TaCo2 [#227], FM spin arrangement
functional: DFT (PBEsol)
unit cell dimension a: 6.638 Å
calculated density: 13.57 g/cm3
mean NN distance: 2.482 Å
experiment: TaCo2 (α, MgZn2 type, P63/mmc): density 12.73 g/cm³ (X-ray density, X-ray diffraction); TaCo2 (MgCu2 type (C15), Fd-3m): a = 6.72 Å

MoCoGe [#186], P = 6 GPa
functional: DFT (LDA)
computed band gap Eg: 0.00 eV

Mg2Hg3ZnS6 [P3m1], at 0.5 GPa
functional: DFT (r2SCAN)
atomic volume: 23.6 Å^3/atom

Sc2SO5 [P1], at 5 GPa
functional: hybrid DFT (HSE06)
calculated density: 3.606 g/cm3
mean NN distance: 1.791 Å
average distance from the Sc site to its first coordination shell: 2.135 Å

CaIrAlSn [#36], P = 2 GPa
functional: DFT (PBEsol)
density of states N(E) averaged over approximately EF ± 0.2 eV: 0.461 states/eV per atom

Ce2NOCl [#156], P3m1-ordered, unlike-pair fraction 100%
functional: hybrid DFT (HSE06)
magnetization M: 0.40 μB/atom

Mn6S4SeTe [Cm], +1.5% uniaxial strain along [001]
functional: DFT (PBEsol)
remark: not the ground state
computed band gap Eg: 0.00 eV

Mo3ZrS7Te [Pm]
functional: optPBE-vdW
density of states N(E) averaged over approximately EF ± 0.4 eV: 0.368 states/eV per atom